First-principles data

r²SCAN gives the (110) surface of Pt2PdSi (I4/mcm) a surface energy γ of 1.70 J m-2.

GGA-PBE predicts that Sr2Y2Cu13(0001) surface (R-3m) has a surface energy γ of 0.16 J m-2.